{"formula": "Nb3W2", "sg": "I4/mmm, no. 139", "xc": "DFT-HSE06", "formation energy from the elements [eV/atom]": -0.03}
{"formula": "In3Al2P4As", "sg": "Imm2, no. 44", "xc": "DFT-PBEsol", "formation energy from the elements [eV/atom]": -0.33}
{"formula": "WNb2Si2", "sg": "P4/mbm", "xc": "PET-MAD-S 1.6 (machine-learned potential)", "formation energy from the elements [eV/atom]": -0.53}
{"formula": "Mg3Cu2ZnSi2", "sg": "P3m1", "xc": "DFT-HSE06", "formation energy from the elements [eV/atom]": 0.00}
{"formula": "TiNbNi", "sg": "Fmmm, no. 69", "xc": "DFT-r2SCAN", "formation energy from the elements [eV/atom]": -0.25}
{"formula": "Be4Zn4S7Se", "sg": "P3m1", "xc": "r²SCAN+SOC", "formation energy from the elements [eV/atom]": -1.03}
{"formula": "BaCu2TiS3Se", "sg": "P1, no. 1", "xc": "AM05", "remark": "doubtful: it includes the strain energy of another functional's geometry", "formation energy from the elements [eV/atom]": -1.04}
{"formula": "Y2InGaN4", "sg": "Amm2, no. 38", "xc": "r²SCAN+D3(BJ)", "formation energy from the elements [eV/atom]": -0.94}